Computed values

cubic TaN(100) + 15.6 Cl/nm² (adsorbed on the bare surface), removal of one surface atom as TaCl(g), cell area 0.77 nm² / RPBE//r²SCAN+rVV10 (remark: not checked against measurements; a rebuilt layer, which a real surface needn't reach; an upper bound; r2SCAN+rVV10's magnetism here may be an artefact; the slab may be too thin; the starting surface has a lower form) / ΔE$_{removal}$ at the most favorable site found, with any ligands drawn from the surface 6.44 eV
initially bare MgO(100), after adsorbing 2.8 HF per nm², removal of one surface atom as H2O(g), 1.41 nm² cell / RPBE//r²SCAN+rVV10 (remark: not checked against measurements; a rebuilt layer, which a real surface needn't reach; an upper bound) / ΔE$_{removal}$ at the most favorable site found, with any ligands drawn from the surface 1.29 eV
Cu(111) slab, initially bare, with O surface coverage of 27.3 atoms per square nanometre, removal of one surface atom as Cu(g), cell area 0.66 nm² / RPBE//r²SCAN+rVV10 (remark: not checked against measurements; a rebuilt layer, which a real surface needn't reach; an upper bound; its electronic state is in doubt) / ΔE$_{removal}$ at the most favorable site found, with any ligands drawn from the surface 3.38 eV
mixed H/F-terminated Si(110), made from the one-H-per-top-Si-atom surface by replacing 9.6 H per nm² with F, removal of one surface atom as SiF(g), cell area 1.25 nm² / RPBE//r²SCAN+rVV10 (remark: not checked against measurements; an upper bound) / ΔE$_{removal}$ at the most favorable site found, with any ligands drawn from the surface 4.32 eV
initially bare AlN(10-10), after adsorbing 4.3 HCl per nm², removal of one surface atom as AlCl3(g), 0.93 nm² cell / RPBE//r²SCAN+rVV10 (remark: not checked against measurements; an upper bound) / ΔE$_{removal}$ at the most favorable site found, with any ligands drawn from the surface 5.54 eV
HCl-treated amorphous HfO$_{2}$ with 5.0 HCl/nm² adsorbed on a surface that started with 6.7 OH/nm², removal of one surface atom as HfCl4(g), cell area 1.20 nm² / RPBE//r²SCAN+rVV10 (remark: not checked against measurements; a rebuilt layer, which a real surface needn't reach; an upper bound; one patch of a glass that a learned potential made) / ΔE$_{removal}$ at the most favorable site found, with any ligands drawn from the surface 1.65 eV
half-monolayer (2×1)-O structure on Mo(110), with O in threefold-coordinated hollows, after adsorbing F at an areal density of 3.6 × 10¹⁴ cm⁻², removal of one surface atom as MoO2F2(g), cell area 1.12 nm² / RPBE//r²SCAN+rVV10 (remark: not checked against measurements; an upper bound) / ΔE$_{removal}$ at the most favorable site found, with any ligands drawn from the surface 4.52 eV
previously adsorbate-free (110) face of InP loaded with 8.2 HBr per square nanometer, removal of one surface atom as InBr3(g), cell area 1.47 nm² / HSE06//r²SCAN+rVV10 (remark: not checked against measurements; a rebuilt layer, which a real surface needn't reach; an upper bound) / ΔE$_{removal}$ at the most favorable site found, with any ligands drawn from the surface 2.28 eV
monolayer MoS$_{2}$ with 11.5 × 10¹⁴ cm⁻² of adsorbed fluorine, removal of one surface atom as SF4(g), cell area 1.40 nm² / HSE06//r²SCAN+rVV10 (remark: not checked against measurements; a rebuilt layer, which a real surface needn't reach; an upper bound; its electronic state is in doubt) / ΔE$_{removal}$ at the most favorable site found, with any ligands drawn from the surface 7.54 eV
H adsorbed on clean diamond C(100)-2×1 with unbuckled dimers, 2.0 atoms/nm², removal of one surface atom as CH2(g), cell area 1.01 nm² / r²SCAN+rVV10 (remark: not checked against measurements; an upper bound; its electronic state is in doubt; r2SCAN+rVV10's magnetism here may be an artefact) / ΔE$_{removal}$ at the most favorable site found, with any ligands drawn from the surface 10.15 eV
Au(100) slab, initially bare, with Br surface coverage of 3.0 atoms per square nanometre, removal of one surface atom as AuBr(g), cell area 1.34 nm² / r²SCAN+rVV10 (remark: not checked against measurements; an upper bound) / ΔE$_{removal}$ at the most favorable site found, with any ligands drawn from the surface 3.96 eV
initially bare TiN(100), after replacing 2.8 N per nm² by 2 O each, removal of one surface atom as NO(g), 0.71 nm² cell / r²SCAN+rVV10 (remark: not checked against measurements; a rebuilt layer, which a real surface needn't reach; an upper bound) / ΔE$_{removal}$ at the most favorable site found, with any ligands drawn from the surface 8.22 eV
initially bare α-Al2O3(0001), after adsorbing 15.3 HF per nm², removal of one surface atom as AlF3(g), 1.37 nm² cell / RPBE//r²SCAN+rVV10 (remark: not checked against measurements; a rebuilt layer, which a real surface needn't reach; an upper bound) / ΔE$_{removal}$ at the most favorable site found, with any ligands drawn from the surface 2.68 eV
Si$_{0.5}$Ge$_{0.5}$(100)-(2×1) surface with one H on each dimer atom, after F has replaced 1.6 H per nm², removal of one surface atom as SiF(g), cell area 1.23 nm² / rev-vdW-DF2//r²SCAN+rVV10 (remark: not checked against measurements; an upper bound; one random arrangement of the alloy) / ΔE$_{removal}$ at the most favorable site found, with any ligands drawn from the surface 5.03 eV
β-Si$_{3}$N$_{4}$(0001) with 5.3 HF/nm² adsorbed on a surface initially bearing 6.0 F/nm² and 6.0 NH/nm², removal of one surface atom as SiF4(g), cell area 1.50 nm² / rev-vdW-DF2//r²SCAN+rVV10 (remark: not checked against measurements; a rebuilt layer, which a real surface needn't reach; an upper bound) / ΔE$_{removal}$ at the most favorable site found, with any ligands drawn from the surface 3.18 eV
initially bare Al(110), after adsorbing 4.4 O per nm², removal of one surface atom as AlO(g), 0.90 nm² cell / rev-vdW-DF2//r²SCAN+rVV10 (remark: not checked against measurements; a rebuilt layer, which a real surface needn't reach; an upper bound) / ΔE$_{removal}$ at the most favorable site found, with any ligands drawn from the surface 5.80 eV